First-principles data

At the DFT-r2SCAN level, PbHfS3 (space group R-3) (on the lattice of BaHfS3) shows an E_onset (α = 10 μm⁻¹) of 2.443 eV, a reflectivity at 589 nm of 31.33 %, an index of refraction at 589 nm of 3.542, an extinction coefficient at 589 nm of 0.042, an index of refraction at 193 nm of 1.849 and an extinction coefficient at 193 nm of 1.485.
According to DFT-HSE06, MgInH5 (space group Immm) has an E_onset (α = 10 μm⁻¹) of 4.255 eV, a reflectivity at 589 nm of 11.87 %, an index of refraction at 589 nm of 2.051, an extinction coefficient at 589 nm of 0.000, an index of refraction at 193 nm of 2.298 and an extinction coefficient at 193 nm of 1.329.